Computed values

At the r²SCAN+rVV10 level, bismuth indium arsenide (BiInAs₂) in R3m shows a mean density of states in a window of roughly ±0.2 eV centred on E_F of 0.457 states/eV per atom and a ⟨v_F⟩ of 6.100 10⁵ m/s. At the GGA-PBEsol level, Co₂PdCu₂ intermetallic in C2/m (spins parallel) shows a volume of 12 Å³/atom. According to optB88-vdW, HfSSe in P63mc (remark: doubtful: it includes the strain energy of another functional's geometry) has a heat of formation of -1.5 eV per atom. According to HSE06+D3, PICl₆ in P-42₁m (at 8 GPa) has a lowest photon energy hν with α ≥ 10 μm⁻¹ of 4.295 eV, a reflectance (589 nm) of 12.96 %, an index of refraction at 589 nm of 2.125, an optical extinction coefficient at a wavelength of 589 nm of 0.000, an index of refraction at 193 nm of 1.748 and an optical extinction coefficient at a wavelength of 193 nm of 0.839. According to r²SCAN, cesium silver iodide (Cs₃Ag₂I) in P4/mmm (-3% uniaxial strain along [100]) has a calculated minimum direct energy gap of 1.127 eV. At the vdW-DF2 level, Hf5Pd in Cmmm (+1% uniaxial strain along [100], other dimensions held) shows a mean density of states in a window of roughly ±0.2 eV centred on E_F of 1.414 states/eV per atom, an energy relative to the unstrained structure of 1.238 meV/atom and a σ (uniaxial, tension positive) of 1.683 GPa. At the GGA-PBEsol level, NiAs-type palladium antimonide shows a bulk elastic modulus of 122 GPa. At the GGA-PBEsol level, ZnIn2GeO6 in P-6m2 shows a heat of formation of -1.5 eV per atom. At the GGA-PBEsol level, ruthenium rhodium phosphide (RuRhP) in F-43m shows a softest optical mode frequency at q = 0 (negative if unstable) of 217.3 cm-1. At the PET-OMAD-S (machine-learned potential) level, Pb₄Mg₂Se₅Te in P-3m1 shows a volume of 27 Å³/atom. At the DD-PBE0 level, Cd₃Zn₅S₄Se₄ in P3m1 (at 6 GPa) shows a calculated minimum direct energy gap of 2.042 eV. According to r²SCAN, Mo₄Ru₅Al intermetallic in P4/mmm has a heat of formation of -0.1 eV per atom.